Computed values

single P dopant replacing a host atom 3.7 Å under the Rh(100) surface
functional: BEEF-vdW on rescaled rev-vdW-DF2 geometries
remark: the same calculation in rev-vdW-DF2 missed its lab check on pure metals
substitution energy of P for Rh (P referenced to gas-phase PH3 minus 3/2 H2, Rh to solid Rh): -0.21 eV

bare Mo(110), C atom (bonded to 2 H and C, and to 3 Mo of the surface) of intact adsorbed C2H4, coverage 0.89 per nm²
functional: PBEsol ΔSCF on r²SCAN+rVV10 geometries
remark: not checked against measurements; at best metastable, as a reacted form is lower
ΔBE(C 1s) vs. C bonded to 2 H and C in C2H4(g) after adding Φ of the adsorbate-free surface: -1.71 eV

surface reaction Mo(NH3)F2(ads) → Mo(NH3)F(ads) + F(ads) on the Mo/N-terminated (001) plane of β-Mo2N
functional: harmonic transition-state theory on rev-vdW-DF2
remark: this method missed its lab check on barriers
lg(k_fwd/s⁻¹) at 200 °C: 4.3
lg(k_fwd/s⁻¹) at 300 °C: 5.7
lg(k_fwd/s⁻¹) at 400 °C: 6.8
log10(k_rev/s⁻¹) at 300 °C, per site at unit coverages: 10.1

OZn, point defect Zr_Zn, q = +2
functional: r²SCAN
Zr off-centering distance d_off: 0.09 Å

Si2Ti [Fddd], (1 1 1) slab, outer planes as cut: Si/Ti/Ti/Si at depths of 0.0/0.3/1.3/1.6 Å, axes: 4.8 × 8.3 × 8.5 Å
functional: optB88-vdW//rev-vdW-DF2
remark: not checked against measurements
work function: 4.31 eV
expt.: Si2Ti (Fddd): work function 4 eV (approximate mid-value of reported values)

Σ13 (31-40) twin boundary in WC-type MoP
functional: GGA-PBEsol
remark: not checked against measurements
σ_GB (grain boundary energy): 1.214 J/m2

the reaction CH2CHC* → CHCHC* + H* on Ni-terminated δ-Ni2Si(100) (axes b < a < c)
functional: rev-vdW-DF2
remark: this method missed its lab check
activation barrier relative to the adsorbed reactant: 0.91 eV

amorphous In-Ga-Zn oxide (In:Ga:Zn = 1:1:4), O atom (bonded to 1 In and 3 Zn; 3.20 Å from the defect) at interstitial H (charge +1; as a hydroxyl; nearest metals Zn at 2.5 Å, In at 2.6 Å, Ga at 2.7 Å, In at 2.8 Å and Zn at 2.9 Å)
functional: HSE06 on r²SCAN geometries
remark: such values missed their lab check; a learned potential made the glass
oxygen-17 quadrupolar coupling C_Q: 2.85 MHz

F interstitial in amorphous InGaZnO4 (cooling rate 3 K/ps), fluoride site at q = -1, F–Zn bond lengths 2.06 and 2.08 Å, Fermi level at the CBM, referenced to ½F2
functional: HSE06
remark: a learned potential made the glass; not checked against measurements; one site in one model
formation energy in charge state -1: -2.84 eV

O vacancy in the vicinity of the a-InGaZn4O7/a-HfO2 interface, distance to interface 1 = 4.0 Å, in a-InGaZn4O7, neighbors 1 × In, 3 × Zn, E_F − E_VBM(a-InGaZn4O7) = 0, μ from the O2 molecule
functional: HISS
remark: one site in one model; a nearby site is lower; a lower state of another sort isn't counted; not converged with the cell's size; a lower structure may be missing; not checked against measurements
defect formation energy in charge state +2: -2.60 eV

I_S point defect in suspended monolayer 1T-SnS2
functional: rev-vdW-DF2
lowest-energy charge state for a mid-gap Fermi level: 1 e

Mo(N(CH3)2)4 adsorbed on Si-terminated Mo3Si(110)
functional: RPBE//rev-vdW-DF2
remark: the same calculation in rev-vdW-DF2 missed its lab check; an adsorbed state has a lower form, perhaps behind a barrier
energy of adsorption (negative = exothermic): -0.08 eV
E_f (vs. Mo(s), CH4(g), NH3(g), H2(g)): 10.85 eV

HfF4(100), reaction Hf(C2H5)2* + F* + C2H6(g) → Hf(C2H5)3* + HF(g) at a top Hf atom (originally bonded to 6 F), cell area 1.52 nm²
functional: ωB97M-V//r²SCAN+rVV10
remark: not checked against measurements
reaction energy of the ligand's uptake: 3.00 eV

rutile O2Sn, F_O–N_O pair, minimum-energy configuration at every charge state
functional: r²SCAN
remark: not checked against measurements
relaxation volume ΔV_rel of the +1 charge state, Fermi energy at the valence band edge: 3.5 Å^3
defect relaxation volume in charge state +1 at E_F = E_CBM: 12.1 Å^3

(3 NH2 + 1 NH3) per 4 top Al atoms on AlN(0001), reaction N-H* + Mo(NtBu)2(NMe2)2 → N-Mo(NtBu)2(NMe2)* + HNMe2 (Mo(NtBu)2(NMe2)2 = bis(tert-butylimido)bis(dimethylamido)molybdenum), surface cell area 1.00 nm², p = 10 Pa
functional: transition-state theory on HSE06-D3(BJ)//r²SCAN+rVV10
remark: r2SCAN+rVV10 missed its lab check on sticking probabilities; a lower path may exist; crowded by its periodic images; the polar slab has an unscreened field
log₁₀ of the net reaction rate per surface site (s⁻¹) at 150 °C, side reactions ignored: -9.9
log₁₀ of the net reaction rate per surface site (s⁻¹) at 250 °C, side reactions ignored: -9.1
log₁₀ of the net reaction rate per surface site (s⁻¹) at 350 °C, side reactions ignored: -8.5
log₁₀ of the net reaction rate per surface site (s⁻¹) at 450 °C, side reactions ignored: -8.1

amorphous HfO2 with 6.7 OH per nm², reaction Hf(NMe2)4 → HfC8H24N4(H)* (in which the surface's O-H bond parts, with what it took from the surface in brackets; Hf(NMe2)4 = tetrakis(dimethylamido)hafnium) at a full inhibitor layer of 2,2,6,6-tetramethyl-3,5-heptanedione (enol) (bound by Hthd + OH* → C11H19O2* + H2O; 1.7 per nm²), 1.19 nm² cell, gas at 10 Pa
functional: transition-state theory on optB88-vdW//r²SCAN+rVV10
remark: not checked against measurements; one patch of a glass that a learned potential made; with estimated vibrations
Arrhenius activation energy at 250 °C, relative to the adsorbed state: 1.59 eV
log10[k(250 °C)/s⁻¹] for the adsorbed precursor state reacting: -5.3
log10 of the reverse rate constant in s⁻¹ at 250 °C: 1.8
log10 of the forward rate per site in s⁻¹ at 250 °C, ignoring the reverse reaction: -12.6